Calculated properties

aqueous [Ga(C4H3O6)(H2O)3], octahedral, singlet, ligand bound by 1 alcohol O and 2 carboxyl O, protonated at alcohol O; ligand, in any protonation state: L-tartrate | B3LYP-D4/C-PCM with no outer waters | bond length from Ga to the ligand's alcohol O: 1.891 Å | Ga–O(carboxyl) bond length: 1.988 angstrom | shortest bond distance between gallium and an aqua ligand: 2.034 angstrom | Ga–H2O bond length (max): 2.063 angstrom